Simulation summary

Task: estimate the PBE result for Hf on the Y site (site 1 of 2) in rhombohedral AlN5Sc2Y2 (space group R3m, rhombohedral) (1 out of 6).
Answer: calculated highest occupied to lowest unoccupied eigenvalue gap 0.000 eV

Task: estimate the PW91 result for neutral interstitial Ge in hexagonal C2GeSi (space group P63mc, hexagonal) (32-atom host supercell).
Answer: calculated highest occupied to lowest unoccupied eigenvalue gap 0.000 eV

Q: What does rev-vdW-DF2 give for Si on the Sb site (site 1 of 2) in rhombohedral GeSb2Te4 (space group R3m, rhombohedral) (1 out of 8)?
A: The calculated highest occupied to lowest unoccupied eigenvalue gap is 0.000 eV.

Task: estimate the HSE06 result for neutral Si on the N site (next to 3 Si) in hexagonal Ge3N8Si3 (space group P-6, hexagonal) (28-atom host supercell) (remark: doubtful: a missing or small moment may come from starting with too little spin, or none).
Answer: calculated highest occupied to lowest unoccupied eigenvalue gap 0.000 eV

Task: estimate the rev-vdW-DF2 result for neutral As on the Ge site (site 2 of 2) in trigonal AsGe2SbTe5 (space group P3m1, trigonal) (36-atom host supercell).
Answer: calculated highest occupied to lowest unoccupied eigenvalue gap 0.000 eV

Q: What does LDA give for neutral In on the La site in trigonal In2LaN3 (space group P-3m1, trigonal) (24-atom host supercell)?
A: The calculated highest occupied to lowest unoccupied eigenvalue gap is 0.000 eV.

Q: What does LDA give for Si on the Ga site (site 1 of 3) in trigonal Ga3InS4 (space group P3m1, trigonal) (1 out of 12)?
A: The calculated highest occupied to lowest unoccupied eigenvalue gap is 0.000 eV.

Task: estimate the PBEsol0 result for Ti on the Bi site (next to 1 Se and 5 Te) in triclinic Bi3SbSeTe5 (space group P1, triclinic) (1 out of 9).
Answer: calculated highest occupied to lowest unoccupied eigenvalue gap 1.331 eV, total spin magnetic moment of the cell 1 μB and maximum local spin moment 0.837 μB

Task: estimate the PBE+D3(BJ) result for Zn on the Ga site (site 4 of 4) in trigonal Ga4SSe3 (space group P3m1, trigonal) (1 out of 16).
Answer: calculated highest occupied to lowest unoccupied eigenvalue gap 0.000 eV

Task: estimate the LDA result for a neutral Sn vacancy in SnGe7 (space group P3m1) (32-atom cell).
Answer: calculated highest occupied to lowest unoccupied eigenvalue gap 0.000 eV

Q: What does PBEsol0 give for N on the C site (6-fold site) in rhombohedral C3Sc4 (space group R-3m, rhombohedral) (16.7% N-doped) (remark: doubtful: the moment doesn't fit the electron count, so bands are partly filled on this k-mesh)?
A: The calculated highest occupied to lowest unoccupied eigenvalue gap is 0.000 eV, the total spin magnetic moment of the cell is 0.625 μB and the maximum local spin moment is 0.082 μB.

Q: What does BLYP give for a neutral Li interstitial in InGaPSb (space group Pmm2) (32-atom cell)?
A: The calculated highest occupied to lowest unoccupied eigenvalue gap is 0.000 eV.

Task: estimate the r²SCANh result for Pb on the Ga site in tetragonal CdGaInSe4 (space group I-4, tetragonal) (1 out of 5).
Answer: calculated highest occupied to lowest unoccupied eigenvalue gap 0.606 eV and maximum local spin moment 0.132 μB

Task: estimate the GFN1-xTB (tight binding) result for Ga on the Si site (site 1 of 5) in rhombohedral GeSi (space group R3m, rhombohedral) (20% Ga-doped).
Answer: calculated highest occupied to lowest unoccupied eigenvalue gap 0.000 eV

Q: What does PBE+D3(BJ) give for P on the Se site (next to 2 Hf and 1 Zr) in monoclinic HfSe4Zr (space group P21/m, monoclinic) (4.17% P-doped)?
A: The calculated highest occupied to lowest unoccupied eigenvalue gap is 0.000 eV.

Q: What does PBE+D3(BJ) give for a neutral vacant Ga site in CuAu-I ordered As2GaIn (space group P-4m2, tetragonal) (32-atom host supercell)?
A: The calculated highest occupied to lowest unoccupied eigenvalue gap is 0.000 eV.